Calculated properties

Ba2SrAl2Si2 (space group Immm, No. 71) by r2SCAN => Im ε_inter at ħω = 3 eV 13, Im ε_inter at ħω = 5 eV 6.4
NbAuGa (space group P21/m) by r2SCAN => unscreened Drude plasma energy 4.67 eV, lowest of the three principal unscreened plasma energies 3.89 eV, lowest plasmon excitation energy 14.96 eV, absorptance averaged over the solar spectrum in the opaque limit 45 %, daylight transmission at 10 nm thickness 19 %, bandwidth of hyperbolic dispersion 0.00 eV